Simulation summary

MoO(C6H6) adsorbed on Mo(110) by optB88-vdW//rev-vdW-DF2 (remark: the same calculation in rev-vdW-DF2 missed its lab check) => ΔE_form (ref. Mo(s), CH₄(g), H₂O(g), H₂(g)) 3.31 eV
CH₃CH₂C adsorbate on Ni-terminated δ-Ni₂Si(100) (lattice axes b < a < c) by RPBE//rev-vdW-DF2 (remark: the same calculation in rev-vdW-DF2 missed its lab check) => formation energy relative to CH₄(g) and H₂(g) 3.61 eV
bare W(110), inhibitor layer of hexamethyldisilazane (bound by SiMe3(NHSiMe3) → Si2C6H18N* + ½ H2), 1.48 nm² cell by rev-vdW-DF2//r2SCAN+rVV10 (remark: r2SCAN+rVV10 missed its lab check on layers' densities and losses; a molecule has in effect broken) => θ_sat, until sites run out or further molecules gain over 0.9 eV less than the first 2.0 molecules per nm²
gaseous MnBr2⁺, quintet, cation of: manganese dibromide by r2SCAN-D4//ωB97X-D3(BJ) => relative electronic energy of the septet state (quintet = 0) 0.33 eV
bare amorphous InGaZnO4, reaction Hf(NMe2)3* → Hf(NMe2)2* + NMe2* (further dissociation; following Hf(NMe2)4 → Hf(NMe2)3* + NMe2*; the grafted Hf is bonded to two O of the surface), 1.16 nm² surface cell by rev-vdW-DF2//r2SCAN+rVV10 (remark: not checked against measurements; one patch of a glass that a learned potential made; other bonds change too) => activation energy referenced to an intermediate 1.01 eV, barrier for the back reaction out of an intermediate 1.17 eV
quartz (SiO₂) (P3₂21), nearest-neighbor As_Si–Al_Si pair, charge 0, C1 symmetry, atom: the defect's Al, with 4 O as neighbours by r²SCAN => single-atom spring constant k_max along the stiffest direction with all other atoms clamped 34.8 eV/Å², on-site force constant along the intermediate principal axis (all other atoms fixed) 34.5 eV/Å², minimum principal value of the onsite force-constant tensor Φii (all other atoms clamped) 23.2 eV/Å²
near-interface V_O, SiO₂ on Si-strained Si₀.₇₅Ge₀.₂₅(001), 0.9 Å into the Si0.75Ge0.25 from interface 1, total charge 0, reaction: Si-Si + H2 → Si-H + H-Si by r²SCAN (remark: one path at one site in one model; the reactants have a lower arrangement; not checked against measurements) => initial-state energy on the reaction path, measured from the bare neutral site and isolated H₂ 0.18 eV
Pt (Fm3̄m), Pd_Pt at the (111) CTB by r²SCAN (remark: this method missed its lab check) => change in fault energy per 1% of sites, estimated for a dilute random solid solution -0.9 mJ/m²
reaction AlH(dmap)* → Al(dmap)* + H* on Al-terminated θ-CuAl2(001), dmap: 1-dimethylamino-2-propoxide by harmonic transition-state theory on rev-vdW-DF2 (remark: this method missed its lab check on barriers; the saddle has no imaginary mode on a rigid slab; the surface itself rearranges) => lg(k_fwd/s⁻¹) at 200 °C 6.4, lg(k_fwd/s⁻¹) at 300 °C 7.5, lg(k_fwd/s⁻¹) at 400 °C 8.2, log10 of the reverse rate constant in s⁻¹ at 300 °C, per site at unit coverages 10.1
pair of neutral Ge and Ir atoms in vacuum, lowest state found, referenced to the free atoms by scalar-relativistic CCSD(T) (remark: not checked against measurements; lacks spin-orbit coupling, which matters here) => interaction energy ΔE_int at 1.6 Å 6.582 eV, interaction energy ΔE_int at 1.8 Å -1.133 eV, interaction energy ΔE_int at 2 Å -3.861 eV
β-Si₃N₄ (P6₃/m), nearest-neighbor P_Si–Mg_Si pair, q = -1 by r²SCAN (remark: such values missed their lab check) => N 1s binding energy shift relative to defect-free bulk in the initial-state approximation (single atom 1.0 Å from the defect centre) -0.98 eV, N 1s binding energy shift relative to defect-free bulk in the initial-state approximation (single atom 2.2 Å from the defect centre) 0.53 eV, N 1s binding energy shift relative to defect-free bulk in the initial-state approximation (single atom 2.3 Å from the defect centre) 0.40 eV, initial-state N 1s BE shift vs. pristine bulk (one atom at 2.4 Å from the defect center, lower-valued of 2 distinct environments there) -2.22 eV, N 1s BE shift vs. defect-free bulk in the initial-state approximation (single atom 2.4 Å from the defect centre, higher-valued of 2 environments at this distance) -2.10 eV, N 1s binding energy shift relative to defect-free bulk in the initial-state approximation (single atom 3.0 Å from the defect centre) 0.40 eV
gas-phase dissociation Nb(OMe)2 → Nb(OMe) + OCH3 by r2SCAN-D4//ωB97X-D3(BJ) (remark: not checked against measurements) => dissociation energy at 0 K 4.95 eV
one Zn atom on free-standing monolayer 1T-PtSe2 with two Se vacancies, one in each face and as close as they can be by rev-vdW-DF2 on r2SCAN+rVV10 geometries (remark: the same calculation in r2SCAN+rVV10 missed its lab check) => Eb at the lowest-energy site, relative to the free atom (positive = bound) 1.58 eV, transition-state energy for penetration relative to the free atom -0.91 eV, lowest-energy-site energy with respect to an adatom on the pristine monolayer -1.60 eV, energy at the top of the pass-through path measured from the adatom state on the pristine monolayer -0.93 eV
gas-phase reaction e + TaCl₄(NC₄H₈) → TaCl₄ + NC₄H₈⁺ + 2e with rearrangement of the cation, ligand: pyrrolidino by ωB97M-V//ωB97X-D3(BJ) (remark: not checked against measurements) => thermochemical threshold at 0 K 8.44 eV
reaction Al(C2H5)(EtCp)* → Al(EtCp)* + C2H5* on Al/Co-terminated CoAl(110) by harmonic transition-state theory on rev-vdW-DF2 (remark: this method missed its lab check on barriers) => log10 of the reverse rate constant in s⁻¹ at 300 °C, per site at unit coverages 2.5
gaseous HfMeF2⁺, cation of: difluoro(methyl)hafnium by ωB97M-V//ωB97X-D3(BJ) => 2S+1 (ground state) 1
c-BN, point defect Hᵢ, defect charge +1, concentration 1e20 cm⁻³, carrier-phonon scattering not included by PBEsol (partly with r2SCAN force constants) + T-matrix and Boltzmann transport (remark: the same calculation in r2SCAN missed its lab check on dopants that give free carriers; the defect's scattering is probably a little low; from a small supercell, whose images affect the defect strongly; rough, as an atom is too loosely held to be harmonic) => lattice thermal conductivity κL at 200 K 692 W/m·K, lattice thermal conductivity κL at 400 K 406 W/m·K, lattice thermal conductivity κL at 600 K 328 W/m·K
Mo(NH)F₅(ads) on β-Mo₂N(001) (Mo/N-term.) by rev-vdW-DF2 => q_Bader(ads) -1.61 e, work function change upon adsorption at one adsorbate per 1.08 nm² 1.24 eV, highest unscaled harmonic adsorbate frequency ω_max 3309 cm-1
the reaction AlHCl* → AlCl* + H* on Al/Ni-terminated NiAl(110) by harmonic transition-state theory on RPBE//rev-vdW-DF2 => lg(k_fwd/s⁻¹) at 200 °C 12.6, lg(k_fwd/s⁻¹) at 300 °C 12.7, lg(k_fwd/s⁻¹) at 400 °C 12.8, log10 of the reverse rate constant in s⁻¹ at 300 °C, per site at unit coverages 11.3
reaction Ru(C2H5)Cp(CO)2* → Ru(cyclo[CCHCHCHCH])(C2H5)(CO)2* + H* on Ru(10-15) by harmonic transition-state theory on RPBE//rev-vdW-DF2 => lg(k_fwd/s⁻¹) at 200 °C 9.2, lg(k_fwd/s⁻¹) at 300 °C 9.7, lg(k_fwd/s⁻¹) at 400 °C 10.1, log10 of the reverse rate constant in s⁻¹ at 300 °C, per site at unit coverages -1.1, log10 of the fraction of gas-phase collisions with the surface that lead to reaction at 300 °C -3.3
gas-phase reaction Ge(iPr)Cl3 → GeHCl3 + propene by PBE0-D3(BJ) (remark: not checked against measurements) => Δ‡H at 298 K (one step) 351.1 kJ mol⁻¹, ΔS‡ (298 K, 1 bar), one step -4 J/(mol K)
bare rutile SnO2(110), ligand transfer O* + Hhfac → O-H* + hfac*, which hands hfac to a top Sn atom (originally bonded to 5 O), 1.29 nm² cell by transition-state theory on r2SCAN+rVV10 (remark: not checked against measurements; a lower path may exist; sensitive to the slab's thickness) => log10 of the first-order rate constant in s⁻¹ for reaction of the adsorbed reactant at 150 °C 10.8, log10 of the first-order rate constant in s⁻¹ for reaction of the adsorbed reactant at 250 °C 11.3, log10 of the first-order rate constant in s⁻¹ for reaction of the adsorbed reactant at 350 °C 11.6
interstitial H at the Al₃Sc(111)/Ti-terminated TiN(111) coincidence interface, 0.87 nm² of interface per solute atom, surface cell ratio 1:4, relative rotation 0°, residual TiN strain -3.4% / -3.4% by RPBE (remark: the same calculation in r2SCAN missed its lab check; an idealized interface, with no sites tried inside the TiN; the conductor would break within itself first) => change in Griffith work of interfacial separation per solute atom (Rice-Wang, negative if embrittling), solute on the TiN fracture surface -0.66 eV
interstitial O in a TiN(001)/m-ZrO₂(010)/TiN(001) stack with an excess of 5.5 O per nm², inside the monoclinic ZrO₂ film, 8.1 Å off the outer plane of electrode atoms at interface no. 1, 9.2×10¹³ defects per square centimeter by LAK (remark: one site in one model; a lone defect's would differ; only one void was searched; not checked against measurements) => formation energy at the metal gate Fermi level, chemical potential from O₂ molecules -0.77 eV